[HSE06+D3(BJ)] AuRhF4 in Cmmm (remark: without LO-TO splitting): highest zone-center phonon = 545 cm-1